Computed values

At the r2SCAN level, ScRhB<sub>2</sub>O<sub>6</sub> in R-3, #148 shows a magnetic moment per atom of 0.00 μ_B/atom. At the r2SCAN+rVV10 level, Ag2Mo3Te6 in C2/m shows a magnetic moment per atom of 0.00 μ_B/atom. According to r2SCANh, CdZnSb3As in P41 has a magnetic moment per atom of 0.00 μ_B/atom. According to r2SCAN+rVV10, WTiZnLiO<sub>6</sub> in R3, #146 (remark: the magnetic order is undecided) has a magnetic moment per atom of 0.10 μ_B/atom. At the r2SCAN level, ScCa<sub>2</sub>O<sub>3</sub> in Immm, #71 shows a magnetic moment per atom of 0.00 μ_B/atom. At the r2SCAN level, PdNiSi in P-62m, #189 shows a magnetic moment per atom of 0.00 μ_B/atom. At the optB86b-vdW level, RuScNOF<sub>6</sub> in Aea2, #41 shows a magnetic moment per atom of 0.00 μ_B/atom. According to r2SCAN, Mg<sub>2</sub>PbO<sub>4</sub> in Pbam, #55 has a magnetic moment per atom of 0.00 μ_B/atom. At the r2SCAN level, AgSbO<sub>3</sub> (silver metaantimonate) in Pn-3, #201 shows a magnetic moment per atom of 0.00 μ_B/atom. According to r2SCAN, Ti2VN3 in P-3m1 has a magnetic moment per atom of 0.00 μ_B/atom. At the r2SCAN level, dolomite-type CaSnB<sub>2</sub>O<sub>6</sub> shows a magnetic moment per atom of 0.00 μ_B/atom. According to r2SCAN+rVV10, AlInTl<sub>2</sub>Te<sub>4</sub> in P4/nbm, #125 has a magnetic moment per atom of 0.00 μ_B/atom. According to r2SCAN, IrNaCs<sub>2</sub>F<sub>6</sub> in Fm-3m, #225 has a magnetic moment per atom of 0.00 μ_B/atom. At the r2SCAN+U level, brannerite-type MgV2O6 in C2/m shows a magnetic moment per atom of 0.00 μ_B/atom. According to r2SCAN, Al<sub>5</sub>CuTiHf in Pmm2, #25 has a magnetic moment per atom of 0.00 μ_B/atom. According to r2SCAN+rVV10, WS2 in P-62c has a magnetic moment per atom of 0.00 μ_B/atom. According to r2SCAN+U, MgZnNi3O8 in R-3m has a magnetic moment per atom of 0.00 μ_B/atom. At the r2SCAN level, Sn<sub>5</sub>InIr<sub>4</sub>TiSc<sub>4</sub>Li<sub>5</sub> in I-4, #82 shows a magnetic moment per atom of 0.00 μ_B/atom. According to r2SCAN, OsCoRe<sub>3</sub> in Ama2, #40 has a magnetic moment per atom of 0.00 μ_B/atom. At the r2SCAN+rVV10 level, Cd<sub>5</sub>LiAs<sub>3</sub>Se in Ibca, #73 shows a magnetic moment per atom of 0.00 μ_B/atom. At the r2SCAN level, CsPrMgCd2S5 in P3m1 (remark: 4f moments left out) shows a magnetic moment per atom of 0.00 μ_B/atom. According to PBEsol, Cu<sub>2</sub>LiAs in F-43m, #216 has a magnetic moment per atom of 0.00 μ_B/atom. According to r2SCAN+U, CuB2O4 in P42/mnm has a magnetic moment per atom of 0.00 μ_B/atom. At the r2SCAN+U level, Pd<sub>3</sub>NiO<sub>4</sub> in Pnnm, #58 shows a magnetic moment per atom of 0.00 μ_B/atom. According to r2SCAN+D4, Sb<sub>2</sub>TeSe<sub>2</sub> in Pnma, #62 has a magnetic moment per atom of 0.00 μ_B/atom. At the r2SCAN level, AuCu3-type In<sub>3</sub>Y in Pm-3m, #221 shows a magnetic moment per atom of 0.00 μ_B/atom. According to r2SCAN, Ir<sub>2</sub>NiKS<sub>6</sub> in P-31m, #162 (remark: the magnetic order is undecided) has a magnetic moment per atom of 0.10 μ_B/atom. At the r2SCAN level, HfCu in P4/nmm shows a magnetic moment per atom of 0.00 μ_B/atom. At the r2SCAN+U level, WBO<sub>4</sub> in I4<sub>1</sub>/amd, #141 shows a magnetic moment per atom of 0.00 μ_B/atom. According to r2SCAN+rVV10, NdSr<sub>3</sub>Ge<sub>4</sub>O<sub>12</sub> in Ia-3, #206 (remark: 4f moments left out) has a magnetic moment per atom of 0.00 μ_B/atom. According to r2SCAN, Y2Zr3O9 in P-1 has a magnetic moment per atom of 0.00 μ_B/atom. At the r2SCAN level, Ti<sub>3</sub>O<sub>3</sub>N<sub>2</sub> in Cmcm, #63 shows a magnetic moment per atom of 0.00 μ_B/atom.